## monoclinic gallium oxide, Bi_Ga, q = +1, S = 1/2, 6-fold coordinated Ga site with a mean O–Ga distance of 2.00 Å, approximate Cs symmetry
r²SCAN on HSE06 geometries results
total spin-up minus spin-down population of the Bi atoms: 0.20 electrons
total spin-up minus spin-down population of the Ga atoms: 0.04 electrons
total spin-up minus spin-down population of the O atoms: 0.76 electrons

## diamond cubic silicon, Bi_Si, charge state 0, total spin 1/2, approximate point group Td (-43m)
PBEsol on HSE06 geometries results
remark: the cell is far too small for this state
total spin-up minus spin-down population of the Bi atoms: 0.01 electrons
total spin-up minus spin-down population of the Si atoms: 0.99 electrons

## diamond-cubic germanium, Va_Ge–Bi_Ge, at the experimental lattice constants, 0 charge state, spin-1/2, near-Cs symmetry
r²SCAN on HSE06 geometries results
remark: probably depends on the cell's size; sensitive to the k-mesh
total spin-up minus spin-down population of the Bi atoms: -0.01 electrons
total spin-up minus spin-down population of the Ge atoms: 1.00 electrons